Computed values

SbCl5 (P21/c) by DFT (LDA) => electron effective mass 0.58 electron masses
Ca3PClBr2 (P4/mmm) by HLE16 => electron effective mass 0.64 electron masses
RbBrCl2 (R-3m), under biaxial strain of -1% in the (0001) plane by DFT (PBEsol) => electron effective mass 0.97 electron masses
Y4N2STe2 (C2/m) by DFT (PBEsol) => electron effective mass 0.55 electron masses
La2Si2O7 (P21) by AM05 => electron effective mass 1.36 electron masses
BaB2GeO6 (R-3) by SCAN+rVV10 => electron effective mass 1.12 electron masses
orthorhombic-I ZrO2 (Pbca) by DFT (PBEsol) => electron effective mass 1.35 electron masses
C8H9NOS (P-1), at 1.5 GPa by r2SCAN+rVV10 (remark: doubtful) => electron effective mass 2.91 electron masses
Pb2ScBiO6 (Fm-3m), cell parameters taken from Ba2ScBiO6 by DFT (r2SCAN) => electron effective mass 0.46 electron masses
BaSiS3 (C2/m) by hybrid DFT (HSE06) => electron effective mass 0.69 electron masses
AgHF2 (P63/mmc), under biaxial strain of +2.4% in the (0001) plane by hybrid DFT (HSE06) => electron effective mass 0.60 electron masses
Pb3HfTiMnO9 (P3m1) by DFT (r2SCAN) => electron effective mass 0.88 electron masses